compound, system, theory, remark, result
SiHCl3 adsorbed on β-Si3N4(0001) with 6.0 F and 6.0 NH per nm², "coverage 0.67 per nm², intact", r²SCAN+rVV10, -, minimum nonbonded Si(ads)···F(surf) distance 3.08 angstrom; largest Δr(Si–H) upon adsorption -0.013 angstrom; largest Δr(Si–Cl) upon adsorption 0.008 angstrom
"SiH4 adsorbed on fluorinated rutile SnO2(110), with 4.7 terminal F and 4.7 bridging F per nm²", "coverage 0.78 per nm², intact", r²SCAN+rVV10, "at best metastable, as a reacted form is lower in r2SCAN+rVV10", minimum nonbonded Si(ads)···F(surf) distance 3.04 angstrom; largest Δr(Si–H) upon adsorption 0.005 angstrom